Simulation summary

Q: What does r²SCAN give for the zirconium 3d core state in O3SnZr in R-3 (reference: zirconium, in space group 194)?
A: The binding energy below the valence band edge is 180.86 eV, the core-level binding energy shift is 2.06 eV, the ΔBE (initial-state contribution) is 0.01 eV and the BE shift due to core-hole screening is 2.05 eV.

Task: estimate the r2SCAN+U+rVV10 and HSE06 result for H7N2O5PV in P21.
Answer: ω_LO,max 3502 cm-1

Task: estimate the r²SCAN result for BGa7N8 in Cm.
Answer: maximum TSM electromechanical coupling k² 1.6 %, maximum e_31,f 0.54 C/m² and maximum harvesting FOM (e_31,f)²/(ε_0ε_r) 3.2 GPa

Task: estimate the r2SCAN+rVV10 result for AlGaSrTe4 in P4/nbm.
Answer: V/N 32.7 Å^3/atom

Q: What does r2SCAN+SOC give for conduction electrons in strontium magnesium fluoride in Cmc21?
A: The thermopower S with 1e+18 carriers/cm³ at 300 K is -421 uV/K, the thermopower S with 1e+19 carriers/cm³ at 300 K is -229 uV/K and the thermopower S with 1e+20 carriers/cm³ at 300 K is -77 uV/K.

Task: estimate the PBEsol+SOC result for NiAs-type BiRh.
Answer: bulk resistivity at room temperature 32.0 micro-ohm cm

Task: estimate the r²SCAN result for D022 vanadium trialuminide.
Answer: pressure shift rate of the highest-frequency vibrational mode 4.5 cm-1/GPa, mode Grüneisen parameter γ(ω_max) 1.48, lowest Grüneisen parameter among modes from 50 cm-1 upward 1.45 and B 132 GPa

Task: estimate the r2SCAN+U result for Ge3Mn2O8 in C2/m.
Answer: maximum phonon frequency 751 cm-1, frequency of the uppermost LO branch as q → 0 735 cm-1, average phonon frequency ⟨ω⟩ 397 cm-1, θ_D (from mean phonon frequency) 761 K, largest gap in the phonon spectrum 0 cm-1 and E_ZPE 73.8 meV atom⁻¹

Q: What does r²SCAN give for O4PdTi in Cmmm (remark: without LO-TO splitting)?
A: The ω_max(Γ) is 767 cm-1.

Task: estimate the r²SCAN result for CoS5U2 in C2/c (at 300 kelvin).
Answer: frequency at 50% cumulative lattice thermal conductivity 38 cm-1 and frequency at 90% cumulative lattice thermal conductivity 171 cm-1

Task: estimate the r²SCAN result for HfN2Zn in P3m1.
Answer: static dielectric constant 33.9

Task: estimate the HSE06+SOC result for hole carriers in O2Rb2Sn in P212121.
Answer: maximum PF/τ at 300 K 4.6 ×10¹⁰ W/(m K² s), maximum PF/τ at 600 K 9.7 ×10¹⁰ W/(m K² s) and maximum PF/τ at 900 K 13 ×10¹⁰ W/(m K² s)

Task: estimate the r2SCAN+SOC result for conduction electrons in lanthanum orthoantimonate in P21/c.
Answer: thermopower S with 1e+18 carriers/cm³ at 900 K -560 uV/K, thermopower S with 1e+19 carriers/cm³ at 900 K -363 uV/K, thermopower S with 1e+20 carriers/cm³ at 900 K -177 uV/K and thermopower S with 1e+21 carriers/cm³ at 900 K -49 uV/K

Q: What does r²SCAN give for AgZnPdF6 in C2/c?
A: The phonon free energy at 50 K is 43 meV atom⁻¹, the phonon free energy at 100 K is 40 meV atom⁻¹, the phonon free energy at 200 K is 24 meV atom⁻¹, the phonon free energy at 298 K is -2 meV atom⁻¹, the phonon free energy at 600 K is -120 meV atom⁻¹ and the phonon free energy at 1000 K is -335 meV atom⁻¹.

Task: estimate the r²SCAN result for Ca2O5Te in C2/c (at 300 kelvin).
Answer: median mean free path (MFP) of heat-conducting phonons 28 nm, median group velocity of heat-carrying phonons 3.7 km/s and median phonon scattering time for heat-carrying modes 5.8 ps

Task: estimate the HSE06 result for hole carriers in NdRbSe2 in R-3m.
Answer: thermopower S with 1e+18 carriers/cm³ at 900 K 702 uV/K, thermopower S with 1e+19 carriers/cm³ at 900 K 504 uV/K, thermopower S with 1e+20 carriers/cm³ at 900 K 310 uV/K and thermopower S with 1e+21 carriers/cm³ at 900 K 147 uV/K

Q: What does r2SCAN+rVV10 and r2SCAN give for Cd2HgS3 in Cmc21?
A: The maximum TSM electromechanical coupling k² is 7.3 %, the maximum e_31,f is 0.63 C/m² and the maximum harvesting FOM (e_31,f)²/(ε_0ε_r) is 3.5 GPa.

Q: What does r2SCAN+U give for GeV2O6 in P-1?
A: The average vibrational frequency of the germanium atoms is 268 cm-1, the average vibrational frequency of the vanadium atoms is 307 cm-1 and the average vibrational frequency of the oxygen atoms is 482 cm-1.

Q: What does r²SCAN give for alpha-hafnium oxide phosphate (at 600 kelvin)?
A: The median mean free path (MFP) of heat-conducting phonons is 15 nm, the median group velocity of heat-carrying phonons is 2.8 km/s and the median phonon scattering time for heat-carrying modes is 4.1 ps.

Q: What does r2SCAN+rVV10 give for diindium tritelluride in Imm2?
A: The mass-specific isochoric heat capacity at 298 K is 0.198 kJ/(kg K).

Q: What does HSE06+SOC give for conduction electrons in double perovskite Ba2MgO6U (remark: The electrons are so heavy that they may hop rather than move in bands, which the calculation assumes)?
A: The maximum PF/τ at 300 K is 0.32 ×10¹⁰ W/(m K² s), the maximum PF/τ at 600 K is 0.16 ×10¹⁰ W/(m K² s) and the maximum PF/τ at 900 K is 0.11 ×10¹⁰ W/(m K² s).

Task: estimate the r2SCAN+SOC result for electrons in Ag3Bi3SnSe8 in R-3m (remark: The undoped crystal's own electrons and holes change the coefficient by 10 μV/K or more up to 10¹⁹ per cm³ at 300 K, up to 10²⁰ at 600 K and up to 10²⁰ at 900 K, and the second set's often at heavier doping and lower temperature too. Those values, of which some even have their sign reversed, hang on the gap, and on giving electrons and holes the same relaxation time. r2SCAN usually makes a gap too narrow. HSE06 gives these bands a gap of 0.45 eV).
Answer: thermopower S with 1e+18 carriers/cm³ at 600 K 94 uV/K, thermopower S with 1e+19 carriers/cm³ at 600 K 43 uV/K, thermopower S with 1e+20 carriers/cm³ at 600 K -131 uV/K and thermopower S with 1e+21 carriers/cm³ at 600 K -57 uV/K

Q: What does r²SCAN give for SrMg2Ga2N4 in Cm?
A: The ω_LO,max is 737 cm-1.

Q: What does r2SCAN+rVV10 give for BiGaSe5Sr2 in Cmc21 (at 600 kelvin)?
A: The a-axis lattice thermal conductivity of a single 100 nm grain is 1.1 W/(m·K), the lattice thermal conductivity κ_L of an individual 100 nm crystallite along the b axis is 0.40 W/(m·K) and the κ_L ∥ c (within one 100 nm grain) is 0.49 W/(m·K).